First-principles data

formula  space group  functional  result
KHg2O2I  P6222  r2SCAN+rVV10  average on-site IFC (K) 49 N/m; average on-site IFC (Hg) 222 N/m; average on-site IFC (O) 200 N/m; average on-site IFC (I) 28 N/m
BaSrMn2O6  P63/mmc  r2SCAN+U  average on-site IFC (Ba) 121 N/m; average on-site IFC (Sr) 82 N/m; average on-site IFC (Mn) 436 N/m; average on-site IFC (O) 191 N/m
Y3InO  Pm-3m  r2SCAN  average on-site IFC (Y) 116 N/m; average on-site IFC (In) 76 N/m; average on-site IFC (O) 113 N/m
HfS  I41md  r2SCAN  average on-site IFC (Hf) 230 N/m; average on-site IFC (S) 195 N/m
BaZnOTe  P63mc  r2SCAN+rVV10  average on-site IFC (Ba) 91 N/m; average on-site IFC (Zn) 124 N/m; average on-site IFC (O) 130 N/m; average on-site IFC (Te) 92 N/m
KHf2(PO4)3  R-3c  r2SCAN  average on-site IFC (K) 34 N/m; average on-site IFC (Hf) 419 N/m; average on-site IFC (P) 1032 N/m; average on-site IFC (O) 358 N/m
Zr3Fe  C2/m  r2SCAN  average on-site IFC (Zr) 102 N/m; average on-site IFC (Fe) 92 N/m
RbNaTiO3  C2/c  r2SCAN  average on-site IFC (Rb) 45 N/m; average on-site IFC (Na) 70 N/m; average on-site IFC (Ti) 482 N/m; average on-site IFC (O) 194 N/m
YBiSe3  P21/m  r2SCAN+rVV10  average on-site IFC (Y) 120 N/m; average on-site IFC (Bi) 95 N/m; average on-site IFC (Se) 85 N/m
LaFeAsO  P4/nmm  r2SCAN  average on-site IFC (La) 177 N/m; average on-site IFC (Fe) 124 N/m; average on-site IFC (As) 132 N/m; average on-site IFC (O) 136 N/m
Ba2HoTaO6  I4/m  r2SCAN  average on-site IFC (Ba) 90 N/m; average on-site IFC (Ho) 265 N/m; average on-site IFC (Ta) 465 N/m; average on-site IFC (O) 170 N/m
CaCo2As2  I4/mmm  r2SCAN  average on-site IFC (Ca) 69 N/m; average on-site IFC (Co) 149 N/m; average on-site IFC (As) 177 N/m
Mn2TiTe6  C2/m  r2SCAN+rVV10  average on-site IFC (Mn) 120 N/m; average on-site IFC (Ti) 91 N/m; average on-site IFC (Te) 83 N/m
RhSnS  P21/c  r2SCAN  average on-site IFC (Rh) 225 N/m; average on-site IFC (Sn) 150 N/m; average on-site IFC (S) 171 N/m
Tb3ReO7  Amm2  r2SCAN  average on-site IFC (Tb) 217 N/m; average on-site IFC (Re) 612 N/m; average on-site IFC (O) 198 N/m
Ba3HfV2O9  C2  r2SCAN+U  average on-site IFC (Ba) 127 N/m; average on-site IFC (Hf) 345 N/m; average on-site IFC (V) 328 N/m; average on-site IFC (O) 168 N/m